DFT results

## In3SbO6 [R-3, rhombohedral]
r²SCAN results
bulk modulus: 37 GPa

## Sr2TeSe [R-3m, rhombohedral]
r²SCAN+rVV10 results
bulk modulus: 41 GPa

## Mg24Zn4CrV3O32 [Fmmm, orthorhombic]
r²SCAN+U results
bulk modulus: 172 GPa

## Bi2ZnO5 [Pbca]
r²SCAN results
bulk modulus: 107 GPa

## Pt4Cu3 [R-3m, rhombohedral]
r²SCAN results
bulk modulus: 226 GPa

## K2F [P63/mmc, hexagonal]
r²SCAN results
bulk modulus: 12 GPa

## La2YO3TeI [P4/nmm, tetragonal]
r²SCAN results
bulk modulus: 36 GPa

## LiRhSi2O6 [C2/c, monoclinic]
r²SCAN results
bulk modulus: 136 GPa

## Cs2CaGeCl6 [Fm-3m, cubic]
r²SCAN results
bulk modulus: 29 GPa

## Ir3Si4 [Pnma, orthorhombic]
r²SCAN results
bulk modulus: 217 GPa

## HfPd2Ag2 [Cmcm]
GGA-PBEsol results
bulk modulus: 157 GPa

## TiAg2Al5 [I4/mmm, tetragonal]
r²SCAN results
bulk modulus: 106 GPa